Relaxed structures from a DFT study of an adatom of Pt on free-standing monolayer 1T-PtS2

They can include metastable forms and reference structures, such as a clean host or a free molecule. Learned potentials proposed many of the starting structures, and made any amorphous part.

A slab (Pt26S50, charge +2), relaxed in r2SCAN+rVV10:
76
Lattice="17.6178 0 0 -8.8089 15.2574 0 0 0 18" pbc="T T F"
S 1.716 1.031 7.245
S 5.233 0.991 7.229
S 8.828 1.003 7.207
S 3.495 4.075 7.214
S 7.041 4.074 7.176
S 10.594 4.063 7.207
S 5.266 7.143 7.212
S 12.35 7.114 7.217
S 8.807 7.182 7.228
S -3.502 10.161 7.233
S 7.013 10.206 7.241
S 10.58 10.194 7.23
S -5.299 13.208 7.232
S -1.747 13.214 7.216
S 12.434 0.96 7.336
S -0.029 4.039 7.303
S 14.136 4.032 7.306
S -1.75 7.106 7.266
S 1.756 7.124 7.261
S 0.018 10.17 7.265
S 3.534 10.214 7.3
S 1.814 13.208 7.305
S 8.853 13.199 7.315
S 15.86 0.919 7.525
S 5.371 13.269 7.521
Pt 7.035 0.006 8.442
Pt 5.284 3.05 8.429
Pt 8.807 3.054 8.432
Pt 7.049 6.108 8.428
Pt 10.561 6.114 8.442
Pt 3.508 0.012 8.456
Pt 10.569 0 8.518
Pt 1.765 3.051 8.503
Pt 12.333 3.055 8.518
Pt -3.52 6.097 8.502
Pt 0.003 6.098 8.519
Pt 3.525 6.104 8.48
Pt -5.271 9.144 8.468
Pt -1.751 9.149 8.498
Pt 1.768 9.156 8.518
Pt 5.288 9.154 8.499
Pt 8.792 9.166 8.453
Pt -6.975 12.166 8.541
Pt -3.506 12.201 8.468
Pt 0.008 12.208 8.5
Pt -1.754 3.036 8.612
Pt 7.123 12.111 8.58
Pt 3.54 12.209 8.61
Pt -8.687 15.239 8.583
Pt 14.084 0.006 8.819
S 3.542 2.029 9.718
S 7.046 2.046 9.68
S 10.536 2.056 9.726
S 1.785 5.078 9.746
S 5.314 5.071 9.674
S 8.799 5.084 9.68
S 12.291 5.107 9.713
S -3.529 8.135 9.727
S 3.543 8.124 9.745
S 7.061 8.128 9.716
S 10.555 8.155 9.702
S -5.216 11.15 9.747
S -1.761 11.197 9.727
S -3.544 14.247 9.703
S -0.037 14.267 9.713
S 0.06 2.018 9.84
S -1.762 5.105 9.78
S 0.007 8.135 9.753
S 5.329 11.147 9.838
S 1.745 11.181 9.778
S 14.039 2.145 9.891
S 3.401 14.233 9.891
S 8.949 11.307 9.987
S -7.078 14.063 9.99
Pt 8.194 13.576 10.501
S 6.389 14.619 10.824

A slab (Pt26S50, charge +2), relaxed in r2SCAN+rVV10:
76
Lattice="17.6178 0 0 -8.8089 15.2574 0 0 0 18" pbc="T T F"
S 3.554 4.096 7.026
S 1.754 1.07 7.057
S 7.085 4.05 7.08
S 10.619 4.034 7.15
S -0.017 4.094 7.09
S -1.77 7.145 7.141
S 5.315 7.138 7.069
S 8.845 7.132 7.12
S 1.759 7.153 7.091
S 3.524 10.201 7.148
S 5.237 0.97 7.152
S 8.82 0.982 7.158
S 12.423 0.969 7.244
S 14.12 4.045 7.176
S 12.347 7.129 7.156
S -3.541 10.197 7.193
S -0.014 10.194 7.157
S 7.08 10.218 7.183
S 10.572 10.221 7.228
S -5.368 13.212 7.239
S -1.802 13.216 7.174
S 1.775 13.22 7.187
S 15.918 0.961 7.286
S 5.318 13.217 7.267
S 8.802 13.23 7.323
Pt 1.794 3.113 8.292
Pt 5.299 3.057 8.306
Pt 3.542 6.12 8.304
Pt 7.067 6.094 8.326
Pt 7.019 0.005 8.395
Pt 0.174 0.089 8.427
Pt 3.46 0.053 8.388
Pt 8.826 3.039 8.371
Pt 12.365 3.036 8.435
Pt -1.727 3.061 8.414
Pt -3.512 6.103 8.397
Pt 0.008 6.127 8.351
Pt 10.588 6.087 8.381
Pt 5.289 9.138 8.365
Pt 8.814 9.131 8.416
Pt 12.333 9.145 8.431
Pt -1.767 9.167 8.406
Pt 1.759 9.164 8.375
Pt -0.016 12.216 8.412
Pt 1.774 15.253 8.429
Pt -3.556 12.214 8.45
Pt 3.517 12.196 8.452
Pt 5.355 15.244 8.549
Pt 7.022 12.156 8.553
Pt 10.546 12.171 8.567
S 5.297 5.076 9.537
S 0.106 2.121 9.644
S 3.518 2.103 9.584
S 7.034 2.06 9.608
S -1.731 5.1 9.623
S 1.795 5.107 9.557
S 8.809 5.073 9.6
S 12.342 5.079 9.644
S -3.519 8.124 9.65
S 0.009 8.137 9.62
S 3.531 8.116 9.584
S 7.04 8.092 9.606
S -0.026 14.267 9.642
S 10.571 2.04 9.662
S 14.148 2.067 9.729
S 10.568 8.097 9.654
S -5.269 11.146 9.734
S 5.235 11.094 9.699
S -1.774 11.202 9.661
S 1.738 11.18 9.655
S 3.504 14.235 9.722
S -3.59 14.284 9.663
S 8.789 11.105 9.773
S -7.075 14.125 9.924
S 6.727 13.961 10.033
Pt 8.61 14.459 10.974

A slab (Pt26S50, charge +2, net moment 2 μB), relaxed in r2SCAN+rVV10:
76
Lattice="17.6178 0 0 -8.8089 15.2574 0 0 0 18" pbc="T T F"
S 1.819 1.051 7.042
S 15.8 1.051 7.043
S 8.809 13.159 7.042
S 5.274 0.991 7.127
S 8.809 0.991 7.11
S 12.345 0.991 7.127
S 3.494 4.073 7.127
S 7.04 4.066 7.067
S 10.578 4.066 7.067
S 14.124 4.073 7.127
S 5.261 7.135 7.11
S 8.809 7.129 7.067
S 12.357 7.135 7.11
S 7.03 10.197 7.127
S 10.588 10.197 7.127
S 0 4.045 7.163
S -1.746 7.12 7.161
S 1.746 7.12 7.161
S -3.516 10.187 7.16
S 0 10.173 7.173
S 3.516 10.187 7.161
S -5.306 13.236 7.162
S -1.77 13.21 7.16
S 1.771 13.21 7.161
S 5.306 13.236 7.163
Pt 0.001 0.001 8.129
Pt 5.298 3.06 8.334
Pt 8.809 3.053 8.319
Pt 12.32 3.06 8.335
Pt 7.047 6.104 8.319
Pt 10.571 6.104 8.319
Pt 8.809 9.141 8.334
Pt 3.527 0.039 8.388
Pt 7.045 0.002 8.377
Pt 10.573 0.002 8.377
Pt 14.091 0.039 8.389
Pt 1.797 3.036 8.388
Pt 15.822 3.036 8.389
Pt -3.523 6.102 8.377
Pt 0 6.09 8.411
Pt 3.523 6.102 8.377
Pt -5.287 9.157 8.377
Pt -1.762 9.155 8.408
Pt 1.762 9.155 8.408
Pt 5.287 9.157 8.377
Pt -3.535 12.214 8.41
Pt 0 12.207 8.408
Pt 3.536 12.214 8.411
Pt 7.078 12.185 8.388
Pt 10.54 12.185 8.388
S 0 1.955 9.626
S 3.561 2.057 9.628
S 7.055 2.06 9.584
S 10.563 2.06 9.584
S 14.057 2.057 9.628
S -1.775 5.066 9.648
S 1.775 5.066 9.648
S 5.311 5.081 9.584
S 8.809 5.087 9.554
S 12.307 5.081 9.584
S -3.542 8.127 9.629
S 3.543 8.127 9.629
S 7.065 8.119 9.584
S 10.553 8.119 9.584
S 8.809 11.147 9.627
S -5.31 11.189 9.648
S 5.31 11.189 9.648
S -7.116 14.281 9.626
S -3.535 14.263 9.648
S 0 14.263 9.629
S 3.535 14.263 9.648
S 7.118 14.282 9.625
S 0 8.127 9.651
S -1.772 11.196 9.651
S 1.772 11.196 9.651
Pt 0.002 0.001 10.958

A slab (Pt26S50, charge +2), relaxed in r2SCAN+rVV10:
76
Lattice="17.6178 0 0 -8.8089 15.2574 0 0 0 18" pbc="T T F"
S 7.043 4.039 6.931
S 10.577 4.039 6.931
S 0.001 4.083 6.95
S 5.275 7.133 6.95
S 8.81 7.102 6.909
S 12.345 7.132 6.949
S 1.775 1.027 6.975
S 5.249 0.972 7.034
S 8.811 0.977 6.99
S 12.372 0.971 7.035
S 15.845 1.028 6.975
S 3.518 4.074 6.951
S 14.102 4.074 6.951
S -1.759 7.146 6.978
S 1.762 7.146 6.978
S -3.525 10.202 7.02
S 0.002 10.192 7.02
S 3.528 10.202 7.02
S 7.035 10.184 6.975
S 10.586 10.183 6.974
S -1.781 13.213 7.036
S 1.784 13.214 7.037
S 8.809 13.163 6.962
S -5.324 13.244 7.07
S 5.327 13.244 7.073
Pt 8.811 15.245 8.143
Pt 5.287 3.049 8.201
Pt 8.81 3.038 8.192
Pt 12.333 3.049 8.201
Pt -1.76 3.071 8.202
Pt 1.762 3.07 8.202
Pt -3.522 6.109 8.205
Pt 0.001 6.117 8.212
Pt 3.524 6.109 8.205
Pt 7.047 6.087 8.168
Pt 10.573 6.087 8.168
Pt 5.29 9.146 8.228
Pt 8.81 9.11 8.181
Pt 12.33 9.146 8.227
Pt -1.763 9.165 8.25
Pt 1.766 9.165 8.25
Pt 3.509 0.05 8.293
Pt 7.038 -0.001 8.258
Pt 10.583 0 8.259
Pt 14.113 0.051 8.295
Pt -3.543 12.214 8.291
Pt 0.001 12.213 8.273
Pt 3.545 12.214 8.293
Pt 7.085 12.152 8.287
Pt 10.535 12.152 8.286
S 0.001 2.02 9.435
S 5.297 5.076 9.422
S 8.81 5.075 9.413
S 12.323 5.076 9.422
S 7.063 8.096 9.431
S 10.557 8.095 9.43
S 3.512 2.086 9.492
S 7.051 2.057 9.471
S 10.569 2.057 9.471
S 14.107 2.088 9.493
S -1.76 5.091 9.45
S 1.762 5.09 9.45
S -3.534 8.125 9.472
S 0.001 8.133 9.48
S 3.537 8.124 9.472
S 8.81 11.079 9.502
S -5.301 11.156 9.525
S -1.768 11.194 9.513
S 1.77 11.194 9.513
S 5.304 11.156 9.526
S -3.545 14.264 9.54
S 0.001 14.266 9.5
S 3.547 14.265 9.543
S -7.195 14.138 9.575
S 7.196 14.138 9.577
Pt 8.811 14.18 11.091

A slab (Pt26S50), relaxed in r2SCAN+rVV10:
76
Lattice="17.6178 0 0 -8.8089 15.2574 0 0 0 18" pbc="T T F"
S 3.557 4.093 7.149
S 5.298 1.02 7.179
S 8.833 1.026 7.213
S 1.803 1.056 7.157
S -0.025 4.056 7.242
S 7.094 4.081 7.184
S 1.756 7.126 7.204
S 5.312 7.123 7.185
S 8.841 7.137 7.245
S -0.014 10.173 7.243
S -1.775 13.217 7.232
S 12.39 1.007 7.323
S 14.113 4.04 7.313
S 10.615 4.066 7.262
S -1.773 7.118 7.252
S 12.343 7.127 7.277
S -3.538 10.177 7.272
S 3.517 10.188 7.257
S 7.073 10.2 7.287
S 10.56 10.204 7.325
S -5.322 13.218 7.295
S 1.768 13.218 7.273
S 5.275 13.227 7.414
S 8.748 13.238 7.44
S 15.861 0.93 7.457
Pt 7.052 0.011 8.449
Pt 1.8 3.084 8.426
Pt 5.312 3.068 8.409
Pt 3.538 6.109 8.425
Pt 3.558 0.036 8.474
Pt 10.563 0.001 8.505
Pt 0.152 0.068 8.54
Pt 8.827 3.057 8.468
Pt -3.516 6.099 8.521
Pt 0.004 6.103 8.473
Pt 7.065 6.106 8.452
Pt 10.584 6.104 8.509
Pt 1.751 9.147 8.477
Pt 5.279 9.137 8.476
Pt -5.285 9.157 8.531
Pt -1.768 9.154 8.498
Pt 8.811 9.153 8.537
Pt -3.53 12.213 8.509
Pt -0.016 12.205 8.491
Pt -1.743 3.038 8.568
Pt 12.35 3.046 8.554
Pt 3.488 12.187 8.566
Pt 10.558 12.202 8.6
Pt 6.982 12.167 8.671
Pt 5.258 15.235 8.693
S 7.048 2.048 9.683
S 3.564 2.083 9.673
S 1.792 5.096 9.685
S 5.296 5.084 9.665
S 8.807 5.083 9.723
S 0.002 8.127 9.723
S 3.517 8.112 9.701
S 7.032 8.113 9.728
S -1.768 11.191 9.741
S -3.509 14.271 9.723
S -0.027 14.251 9.721
S 10.554 2.033 9.756
S 0.103 2.097 9.759
S -1.737 5.103 9.757
S 12.337 5.092 9.775
S -3.516 8.136 9.757
S 10.574 8.125 9.774
S 5.208 11.079 9.81
S -5.261 11.185 9.79
S 1.711 11.157 9.757
S 3.41 14.222 9.835
S -6.999 14.257 9.829
S 14.103 2.059 9.859
S 8.801 11.159 9.853
S 6.463 13.87 10.297
Pt 8.478 14.362 10.851

A slab (Pt26S50), relaxed in r2SCAN+rVV10:
76
Lattice="17.6178 0 0 -8.8089 15.2574 0 0 0 18" pbc="T T F"
S 5.299 1.026 7.038
S 8.81 1.017 7.04
S 12.318 1.021 7.032
S 15.829 1.034 7.008
S 1.797 1.056 7.014
S 7.04 4.076 7.045
S 10.554 4.08 7.024
S 14.085 4.082 7.032
S 8.8 7.124 7.045
S 12.335 7.121 7.041
S -3.516 10.165 7.042
S 10.571 10.157 7.038
S -5.28 13.221 7.022
S -1.752 13.222 7.042
S 8.795 13.175 7.014
S 0.011 4.061 7.082
S 3.532 4.084 7.066
S -1.752 7.116 7.061
S 1.762 7.118 7.081
S 5.278 7.126 7.07
S 0.008 10.168 7.062
S 3.527 10.174 7.08
S 7.039 10.158 7.065
S 1.771 13.218 7.061
S 5.298 13.22 7.082
Pt -8.803 15.255 8.192
Pt 3.533 0.002 8.268
Pt 7.051 0 8.287
Pt 10.569 0.003 8.292
Pt 14.079 0.019 8.287
Pt 1.773 3.049 8.334
Pt 5.29 3.054 8.296
Pt 8.805 3.055 8.282
Pt 12.317 3.062 8.269
Pt 15.833 3.057 8.286
Pt -3.526 6.105 8.292
Pt 0.001 6.099 8.321
Pt 3.526 6.104 8.32
Pt 7.046 6.105 8.299
Pt 10.567 6.106 8.282
Pt -5.283 9.153 8.287
Pt -1.759 9.154 8.3
Pt 1.763 9.155 8.32
Pt 5.287 9.153 8.32
Pt 8.81 9.152 8.295
Pt -7.043 12.199 8.268
Pt -3.521 12.205 8.278
Pt 0.003 12.206 8.3
Pt 3.529 12.209 8.321
Pt 7.055 12.199 8.333
S -0.073 1.994 9.548
S 3.539 2.019 9.544
S 7.051 2.033 9.533
S 10.567 2.044 9.525
S 14.074 2.048 9.527
S -1.775 5.081 9.55
S 8.812 5.085 9.531
S 12.324 5.086 9.525
S -3.525 8.138 9.54
S 10.575 8.136 9.533
S -5.282 11.193 9.523
S -1.766 11.193 9.537
S 8.831 11.185 9.544
S -7.059 14.248 9.477
S -3.524 14.237 9.523
S 0 14.243 9.54
S 3.522 14.255 9.549
S 7.047 14.325 9.548
S 1.763 5.084 9.577
S 5.293 5.083 9.554
S -0.004 8.139 9.559
S 3.524 8.138 9.57
S 7.055 8.134 9.554
S 1.759 11.194 9.559
S 5.289 11.19 9.576
Pt 16.677 0.545 10.992

A slab (Pt26S50), relaxed in r2SCAN+rVV10:
76
Lattice="17.6178 0 0 -8.8089 15.2574 0 0 0 18" pbc="T T F"
S 5.219 1.007 7.233
S 8.78 1.027 7.173
S 1.761 1.063 7.215
S 3.507 4.099 7.235
S 7.021 4.077 7.191
S 10.566 4.055 7.18
S -1.742 7.114 7.248
S 8.79 7.11 7.179
S 12.355 7.099 7.193
S 10.582 10.148 7.194
S -3.497 10.169 7.211
S -5.286 13.236 7.222
S -1.749 13.221 7.212
S 12.38 1.004 7.274
S -0.025 4.05 7.295
S 14.127 4.04 7.287
S 1.772 7.139 7.274
S 5.274 7.154 7.254
S 0.031 10.174 7.264
S 7.028 10.252 7.327
S 1.814 13.202 7.303
S 8.8 13.218 7.333
S 3.56 10.225 7.353
S 15.82 0.934 7.511
S 5.366 13.282 7.566
Pt 7.026 0.009 8.44
Pt 8.794 3.057 8.428
Pt 10.57 6.094 8.421
Pt -5.266 9.134 8.439
Pt 0.103 0.018 8.525
Pt 3.51 0.018 8.482
Pt 10.542 0.011 8.475
Pt 1.764 3.066 8.504
Pt 5.275 3.059 8.455
Pt 12.32 3.065 8.488
Pt -3.516 6.099 8.482
Pt 0.004 6.106 8.512
Pt 3.528 6.12 8.509
Pt 7.045 6.11 8.458
Pt 8.827 9.135 8.464
Pt -1.749 9.155 8.482
Pt 1.775 9.167 8.535
Pt -7.005 12.157 8.475
Pt -3.513 12.205 8.456
Pt 0.005 12.212 8.497
Pt 15.849 3.043 8.598
Pt 5.305 9.182 8.566
Pt 3.54 12.223 8.646
Pt 7.144 12.184 8.694
Pt 14.006 0.039 8.782
S 3.529 2.044 9.736
S 7.039 2.042 9.686
S 10.531 2.056 9.695
S 5.301 5.078 9.715
S 8.814 5.084 9.676
S 12.309 5.107 9.704
S -3.521 8.138 9.709
S -0.001 8.141 9.749
S 7.087 8.117 9.74
S 10.588 8.111 9.672
S -5.244 11.15 9.7
S -1.769 11.195 9.717
S -3.533 14.24 9.709
S -0.042 14.27 9.701
S 0.049 2.034 9.808
S -1.762 5.117 9.767
S 1.77 5.092 9.759
S 3.538 8.137 9.781
S 8.929 11.111 9.788
S 1.726 11.188 9.797
S -7.069 14.088 9.842
S 14.02 2.152 9.865
S 5.326 11.181 9.898
S 3.359 14.274 9.863
Pt 8.151 13.906 10.516
S 6.074 14.358 10.827

A slab (Pt26S50, net moment 2 μB), relaxed in r2SCAN+rVV10:
76
Lattice="17.6178 0 0 -8.8089 15.2574 0 0 0 18" pbc="T T F"
S 8.801 7.002 7.092
S 5.286 1.019 7.172
S 8.829 1.001 7.175
S 10.583 4.045 7.164
S 3.486 4.059 7.232
S 7.029 4.051 7.153
S 5.258 7.134 7.208
S 12.343 7.12 7.199
S -3.509 10.164 7.227
S -5.277 13.212 7.224
S -1.737 13.206 7.208
S 1.701 1.008 7.306
S 12.406 0.963 7.308
S -0.033 4.021 7.329
S 14.135 4.032 7.303
S -1.751 7.106 7.254
S 1.752 7.117 7.255
S 0.015 10.165 7.256
S 3.532 10.22 7.305
S 7.018 10.208 7.253
S 10.55 10.22 7.259
S 1.811 13.201 7.304
S 8.821 13.233 7.373
S 15.834 0.919 7.578
S 5.351 13.297 7.553
Pt 7.054 0 8.424
Pt 5.283 3.047 8.433
Pt 8.803 3.047 8.404
Pt 7.045 6.092 8.402
Pt 10.556 6.095 8.402
Pt 8.784 9.151 8.417
Pt 3.547 0.008 8.466
Pt 1.758 3.038 8.539
Pt 12.318 3.062 8.492
Pt -0.002 6.095 8.517
Pt 3.52 6.098 8.48
Pt 14.09 6.103 8.486
Pt -1.759 9.147 8.486
Pt 1.766 9.151 8.51
Pt 5.288 9.15 8.497
Pt 12.327 9.151 8.456
Pt -6.988 12.213 8.548
Pt -3.502 12.2 8.463
Pt 0.008 12.199 8.496
Pt 1.749 15.255 8.499
Pt 15.85 3.042 8.641
Pt 7.112 12.128 8.609
Pt 3.535 12.21 8.625
Pt -8.727 15.224 8.673
Pt 14.026 0.045 8.842
S 8.799 5.077 9.641
S 10.529 8.127 9.646
S 3.56 2.028 9.729
S 7.051 2.037 9.658
S 10.531 2.056 9.699
S 5.303 5.078 9.686
S 12.291 5.114 9.701
S -3.538 8.137 9.712
S 0 8.133 9.742
S 3.533 8.117 9.74
S 7.072 8.104 9.67
S -5.23 11.163 9.732
S -1.761 11.186 9.723
S -3.5 14.252 9.685
S -0.031 14.254 9.711
S -1.774 5.127 9.783
S 1.776 5.085 9.756
S 5.318 11.134 9.84
S 1.735 11.166 9.78
S -6.932 14.214 9.843
S 0.039 2.036 9.886
S 14.003 2.18 9.901
S 3.368 14.239 9.898
S 8.926 11.436 10.015
Pt 8.016 13.591 10.553
S 6.315 14.833 10.908

A slab (Pt26S50), relaxed in r2SCAN+rVV10:
76
Lattice="17.6178 0 0 -8.8089 15.2574 0 0 0 18" pbc="T T F"
S 5.288 1.049 7.173
S 8.822 1.038 7.175
S 7.029 4.097 7.187
S 10.551 4.099 7.171
S 5.252 7.127 7.231
S 12.343 7.119 7.209
S 8.787 7.193 7.23
S -3.505 10.158 7.206
S 0.018 10.166 7.244
S 7.007 10.158 7.208
S 10.561 10.176 7.216
S -5.255 13.236 7.185
S -1.728 13.224 7.186
S 1.683 1.002 7.325
S 12.372 0.992 7.273
S 14.142 4.042 7.302
S 3.489 4.07 7.251
S -1.746 7.1 7.262
S 1.752 7.11 7.272
S 3.529 10.211 7.291
S 1.807 13.219 7.283
S 8.812 13.242 7.327
S -0.027 4.018 7.354
S 5.342 13.306 7.509
S 15.847 0.925 7.567
Pt 7.058 0.015 8.415
Pt 8.799 3.072 8.424
Pt 10.554 6.128 8.437
Pt -3.493 12.209 8.432
Pt 3.553 0.003 8.458
Pt 10.555 0.013 8.485
Pt 5.281 3.059 8.454
Pt 12.311 3.08 8.474
Pt -3.524 6.105 8.495
Pt -0.002 6.094 8.535
Pt 3.513 6.099 8.507
Pt 7.037 6.118 8.451
Pt -5.277 9.155 8.451
Pt -1.754 9.152 8.478
Pt 1.763 9.158 8.509
Pt 5.276 9.154 8.499
Pt 8.787 9.169 8.477
Pt 7.086 12.114 8.518
Pt -6.979 12.204 8.468
Pt 0.011 12.21 8.477
Pt 1.75 3.028 8.565
Pt 15.851 3.037 8.647
Pt 3.53 12.225 8.594
Pt -8.738 15.191 8.693
Pt 14.019 0.065 8.784
S 3.565 2.017 9.736
S 7.054 2.04 9.67
S 10.534 2.068 9.691
S 5.303 5.085 9.711
S 8.8 5.099 9.682
S 12.287 5.117 9.699
S -0.002 8.146 9.746
S 7.043 8.138 9.731
S -3.531 8.151 9.713
S 10.568 8.158 9.705
S -5.228 11.182 9.693
S -1.759 11.196 9.703
S -3.489 14.248 9.664
S -0.028 14.259 9.699
S -1.778 5.126 9.797
S 1.772 5.082 9.78
S 3.524 8.135 9.756
S 1.736 11.182 9.764
S 5.314 11.155 9.803
S 8.937 11.298 9.838
S -6.914 14.183 9.782
S 0.029 2.009 9.898
S 13.984 2.17 9.863
S 3.386 14.254 9.863
Pt 7.886 13.455 10.512
S 6.462 15.032 10.829

A slab (Pt26S50, charge +1, net moment 1 μB), relaxed in r2SCAN+rVV10:
76
Lattice="17.6178 0 0 -8.8089 15.2574 0 0 0 18" pbc="T T F"
S 5.245 1.012 7.199
S 8.815 1.016 7.171
S 3.492 4.077 7.227
S 7.029 4.08 7.171
S 10.576 4.065 7.17
S -1.745 7.106 7.246
S 5.265 7.147 7.228
S 12.352 7.109 7.193
S 8.795 7.155 7.195
S -3.501 10.161 7.206
S 0.022 10.168 7.247
S 10.576 10.166 7.197
S -5.278 13.225 7.2
S -1.742 13.214 7.194
S 1.722 1.025 7.256
S 12.402 0.978 7.284
S -0.027 4.034 7.302
S 14.134 4.04 7.28
S 1.761 7.123 7.257
S 3.543 10.215 7.303
S 7.022 10.207 7.257
S 1.807 13.206 7.281
S 8.813 13.222 7.289
S 15.83 0.933 7.508
S 5.346 13.29 7.509
Pt 7.043 0.006 8.419
Pt 5.281 3.054 8.434
Pt 8.8 3.058 8.411
Pt 7.044 6.107 8.434
Pt 10.566 6.105 8.418
Pt -5.271 9.141 8.439
Pt -3.505 12.203 8.441
Pt 3.531 0.007 8.461
Pt 10.554 0.007 8.477
Pt 1.761 3.045 8.512
Pt 12.32 3.065 8.477
Pt -3.519 6.1 8.479
Pt 0.003 6.098 8.508
Pt 3.522 6.106 8.488
Pt 8.81 9.146 8.458
Pt -1.751 9.15 8.474
Pt 1.769 9.157 8.508
Pt 5.293 9.162 8.513
Pt -6.996 12.177 8.461
Pt 0.006 12.206 8.481
Pt 15.852 3.042 8.601
Pt 3.531 12.217 8.602
Pt 7.109 12.15 8.577
Pt -8.728 15.236 8.575
Pt 14.033 0.036 8.791
S 3.549 2.03 9.722
S 7.048 2.041 9.664
S 10.533 2.058 9.689
S 1.776 5.081 9.749
S 5.307 5.075 9.69
S 8.806 5.084 9.662
S 12.297 5.105 9.69
S -3.527 8.139 9.705
S 0.002 8.138 9.736
S 3.537 8.131 9.749
S 7.067 8.12 9.72
S 10.574 8.128 9.678
S -5.244 11.165 9.693
S -1.765 11.194 9.706
S -3.514 14.244 9.681
S -0.034 14.264 9.691
S 0.038 2.018 9.832
S -1.766 5.116 9.767
S 1.735 11.181 9.768
S 5.32 11.167 9.833
S 8.914 11.205 9.811
S -7.014 14.136 9.818
S 14.013 2.166 9.863
S 3.369 14.248 9.863
Pt 8.099 13.642 10.482
S 6.287 14.67 10.83

A slab (Pt26S50, charge +1, net moment 1 μB), relaxed in r2SCAN+rVV10:
76
Lattice="17.6178 0 0 -8.8089 15.2574 0 0 0 18" pbc="T T F"
S 1.772 1.053 7.124
S 3.551 4.09 7.086
S 7.088 4.065 7.123
S 1.756 7.138 7.144
S 5.312 7.131 7.119
S 5.262 0.992 7.162
S 8.827 1.006 7.175
S 14.118 4.044 7.241
S -0.021 4.074 7.167
S 10.619 4.052 7.198
S -1.772 7.132 7.194
S 8.843 7.138 7.176
S 12.346 7.129 7.211
S -3.539 10.188 7.229
S -0.015 10.183 7.196
S 3.519 10.193 7.197
S 7.076 10.211 7.231
S -1.787 13.217 7.197
S 1.771 13.219 7.221
S 12.413 0.99 7.275
S 10.566 10.213 7.271
S -5.342 13.219 7.267
S 5.293 13.22 7.333
S 15.892 0.95 7.366
S 8.771 13.238 7.385
Pt 3.515 0.047 8.437
Pt 7.039 0.009 8.414
Pt 8.827 3.049 8.41
Pt 1.796 3.097 8.362
Pt 5.306 3.063 8.352
Pt 0.005 6.115 8.41
Pt 3.539 6.114 8.359
Pt 7.065 6.1 8.38
Pt 10.586 6.097 8.438
Pt 5.283 9.136 8.413
Pt -1.768 9.161 8.449
Pt 1.754 9.155 8.421
Pt -0.015 12.21 8.445
Pt 10.574 0 8.456
Pt 0.151 0.081 8.493
Pt 12.358 3.043 8.488
Pt -1.737 3.052 8.491
Pt -3.514 6.103 8.455
Pt 8.812 9.143 8.471
Pt -5.285 9.153 8.477
Pt -3.541 12.216 8.476
Pt 3.5 12.19 8.502
Pt 6.999 12.16 8.606
Pt 10.554 12.186 8.576
Pt 5.304 15.237 8.619
S 3.545 2.096 9.631
S 7.044 2.055 9.637
S 1.794 5.102 9.618
S 5.298 5.081 9.594
S 3.524 8.113 9.636
S 10.563 2.037 9.698
S 0.099 2.114 9.706
S -1.736 5.103 9.689
S 8.808 5.079 9.652
S 12.337 5.088 9.704
S -3.518 8.132 9.7
S 0.005 8.132 9.668
S 7.035 8.101 9.66
S 10.57 8.112 9.708
S 5.219 11.085 9.749
S -1.769 11.198 9.697
S 1.724 11.168 9.7
S -3.54 14.28 9.69
S -0.023 14.261 9.672
S 14.122 2.062 9.791
S 8.796 11.134 9.806
S -5.265 11.168 9.757
S 3.454 14.228 9.77
S -7.028 14.194 9.875
S 6.593 13.918 10.149
Pt 8.551 14.426 10.914

A slab (Pt26S50, charge +1, net moment 1 μB), relaxed in r2SCAN+rVV10:
76
Lattice="17.6178 0 0 -8.8089 15.2574 0 0 0 18" pbc="T T F"
S 1.793 1.042 6.978
S 5.293 1.017 6.985
S 8.812 1.009 6.983
S 12.325 1.009 6.985
S 15.817 1.042 6.955
S 3.491 4.064 7.042
S 7.03 4.077 6.977
S 10.555 4.079 6.955
S 14.098 4.08 6.986
S -1.743 7.112 7.026
S 1.754 7.114 7.045
S 5.266 7.132 7.018
S 8.794 7.133 6.977
S 12.342 7.124 6.983
S -3.508 10.163 7
S 0.013 10.165 7.031
S 3.526 10.182 7.045
S 7.036 10.203 7.041
S 10.576 10.167 6.986
S -5.276 13.219 6.977
S -1.746 13.216 7
S 1.779 13.213 7.026
S 8.804 13.187 6.979
S 0.012 4.049 7.056
S 5.309 13.224 7.055
Pt 0.004 0 8.142
Pt 10.567 0.004 8.245
Pt 5.288 3.052 8.239
Pt 8.801 3.056 8.212
Pt 12.308 3.066 8.209
Pt 7.043 6.106 8.235
Pt 10.564 6.109 8.212
Pt 14.09 6.106 8.245
Pt -5.28 9.153 8.236
Pt 8.81 9.154 8.239
Pt -7.037 12.197 8.226
Pt -3.516 12.203 8.236
Pt -5.271 15.254 8.225
Pt -1.757 15.256 8.235
Pt 14.073 0.034 8.257
Pt 1.787 3.035 8.306
Pt 15.818 3.054 8.258
Pt 0.001 6.093 8.292
Pt 3.522 6.099 8.277
Pt -1.756 9.151 8.264
Pt 1.766 9.153 8.285
Pt 5.289 9.159 8.277
Pt 0.007 12.205 8.264
Pt 3.533 12.212 8.291
Pt 7.075 12.193 8.306
S -7.06 14.249 9.443
S -0.11 1.964 9.517
S 3.553 2.009 9.511
S 7.05 2.042 9.468
S 10.558 2.054 9.463
S 14.047 2.063 9.487
S -1.784 5.08 9.518
S 1.768 5.074 9.549
S 5.301 5.08 9.501
S 8.808 5.087 9.46
S 12.309 5.088 9.463
S -3.532 8.135 9.494
S -0.001 8.134 9.525
S 3.538 8.13 9.52
S 7.061 8.129 9.501
S 10.567 8.133 9.468
S -5.281 11.19 9.478
S -1.765 11.192 9.498
S 1.765 11.193 9.524
S 5.299 11.191 9.547
S 8.846 11.177 9.511
S -3.522 14.238 9.478
S -0.001 14.25 9.494
S 3.518 14.264 9.517
S 7.055 14.371 9.512
Pt 16.676 0.537 11.045
